Simulation summary

orthorhombic N4NbTiW2 (Pmm2, orthorhombic), neutral missing W atom (V_W) (site 2 of 2), 32-atom supercell, elemental reference states by DFT-PBEsol => defect formation energy -0.9 eV
Pd$_3$Cu$_5$ (Cmmm), neutral oxygen in an interstitial position (O$_{\mathrm{i}}$), supercell size: 32 atoms, chemical potential limit: Pd-rich by WC (remark: doubtful: it includes the strain energy of another functional's geometry) => defect formation energy -0.2 eV
SnSi11 (C222), neutral F interstitial, 24-atom cell, Sn-rich by DFT-HSE06 (remark: doubtful: it includes the strain energy of another functional's geometry) => defect formation energy -1.4 eV
InAl$_3$B$_4$As$_8$ (Cm), neutral vacancy on the arsenic sublattice (VAs) (site 1 of 8), relative to the pure elements, supercell of 48 atoms by DFT-PBEsol => defect formation energy 0.4 eV